{"formula": "SrLuCo4Ge4", "sg": "Cmmm", "xc": "r2SCAN", "density [g/cc]": 8.192, "mean distance to the closest neighbouring atom [Å]": 2.471, "length of lattice vector a [Å]": 5.588, "unit-cell edge length b [Å]": 10.22, "c [Å]": 5.601, "average nearest-neighbor distance around Lu (CN = 16) [Å]": 3.159}
{"formula": "lithium copper aluminum selenide (LiCuAl2Se4)", "sg": "I-42m", "xc": "WC", "ΔE_f [eV/atom]": -0.82}
{"formula": "TiTa4 intermetallic", "sg": "R-3m", "xc": "EAM (force field)", "incompressibility [GPa]": 168}
{"formula": "α-O", "sg": "C2/m", "case": "at 4.5 GPa", "xc": "Hartree-Fock", "maximum atom-resolved spin moment [Bohr magnetons]": 0.729}